Formula, Case, Functional, Remark, Peak absorption cross section at the oxygen K edge (1st peak out of 3) [Mb], O K-edge absorption cross section at the 2nd of 3 peaks [Mb], O K-edge NEXAFS cross section at the 3rd of 3 maxima [Mb]
low-density a-InGaZnO4 (ρ = 4.75 g/cm³), "O atom (neighbours Ga at 1.77 Å (which has 4 O), Ga at 1.79 Å (4 O); 2.46 Å from the defect) at an O vacancy (charge 0; the missing O was bonded to 1 In, 2 Ga and 1 Zn; nearest metals Ga at 1.6 Å, In at 2.1 Å, Ga at 2.2 Å, Zn at 2.5 Å and Ga at 2.9 Å), 1 eV smearing, energy calibration from the experimental ZnO peak position", r2SCAN with half a core hole, not checked against measurements; a learned potential made the glass, 0.97, 1.01, 0.53